DFT results

When triclinic Cl8CuNaSc2 (space group P-1, triclinic) is calculated with DFT-HSE06, the theoretical minimum vertical gap between the valence and conduction bands is 2.55 eV and the theoretical band gap including spin-orbit coupling is 2.54 eV.
We ran DFT-HSE06 on rhombohedral Ca2LaO6Ta (space group R-3, rhombohedral) and found that its theoretical minimum vertical gap between the valence and conduction bands is 5.54 eV, its theoretical band gap including spin-orbit coupling is 5.33 eV and its theoretical SOC-corrected minimum direct gap is 5.52 eV.
We ran DFT-HSE06 on trigonal Cs2H6IrNa (space group P-3m1, trigonal) and found that its theoretical minimum vertical gap between the valence and conduction bands is 3.88 eV, its theoretical band gap including spin-orbit coupling is 3.49 eV and its theoretical SOC-corrected minimum direct gap is 3.53 eV.
When triclinic C15H13BrCl2N2O3 (space group P-1, triclinic) is calculated with DFT-HSE06, the theoretical minimum vertical gap between the valence and conduction bands is 3.74 eV and the theoretical band gap including spin-orbit coupling is 3.74 eV.
We ran DFT-HSE06 on 2-manganese tetraphosphide (space group P-1, triclinic) and found that its theoretical minimum vertical gap between the valence and conduction bands is 1.69 eV and its theoretical band gap including spin-orbit coupling is 1.54 eV. In experiments on MnP4 (monoclinic 8-layer (8L), C2/c), the band gap is 0.28 eV (single crystal, thermal gap, twice the resistivity activation energy, resistivity vs temperature).
When monoclinic Mg3MnS4 (space group P2/c, monoclinic) is calculated with DFT-HSE06, the theoretical minimum vertical gap between the valence and conduction bands is 3.63 eV.
When orthorhombic C3HgKN3O3 (space group Pnma, orthorhombic) is calculated with DFT-HSE06, the theoretical minimum vertical gap between the valence and conduction bands is 4.88 eV, the theoretical band gap including spin-orbit coupling is 4.75 eV and the theoretical SOC-corrected minimum direct gap is 4.86 eV.
We ran DFT-HSE06 on monoclinic Ca2CeP4Th (space group P2/m, monoclinic) and found that its theoretical minimum vertical gap between the valence and conduction bands is 0.98 eV, its theoretical band gap including spin-orbit coupling is 0.94 eV and its theoretical SOC-corrected minimum direct gap is 0.95 eV.